SevenNet-l3i5 (machine-learned potential) predicts that BaPt4O8 (space group R-3m) has an isotropic shear modulus μ (Hill approximation) of 32.72 GPa, an E_VRH of 83.64 GPa, an elastic stiffness coefficient c11 of 170.6 GPa, an elastic stiffness coefficient c12 of 65.60 GPa, an elastic stiffness coefficient c13 of 21.96 GPa and an elastic stiffness coefficient c33 of 72.82 GPa.

HSE06 predicts that CsRbNiCl5 (space group Imm2, #44) has a formation energy per atom of -1.5 eV atom⁻¹.

HSE06 gives Cs4Pb4I3Cl9 (space group Pm, #6) (+3% (100) biaxial strain) a CBM effective mass of 0.83 m_e.

PBEsol gives MoPt5Cu4 (space group P4/mmm, #123) a K0 of 236 GPa.